Computed values

Q: What does one-shot HSE06 on r²SCAN+rVV10 orbitals and geometries give for a free-standing (010) film of 6 cation layers cut from polar orthorhombic (Pca21) Hf0.5Zr0.5O2 (polar axis c, Hf and Zr in alternate planes, with 1 NH3 taken up on each face per 27 Å² cell) (remark: not checked against measurements; sensitive to the arrangement of H; the k-mesh can miss a band edge)?
A: The electron affinity (from the bulk band edge, mean of both faces) is 0.62 eV.

Q: What does HSE06 on r²SCAN+rVV10 geometries give for a free-standing (001) film of 6 cation layers cut from tetragonal (P42/nmc) ZrO2 (indexed on a 3.6 × 3.6 × 5.2 Å cell, with 2 × (O replaced by NH) on each face per 26 Å² cell) (remark: not checked against measurements; sensitive to the arrangement of H; the k-mesh can miss a band edge)?
A: The electron affinity (from the bulk band edge, mean of both faces) is 1.09 eV.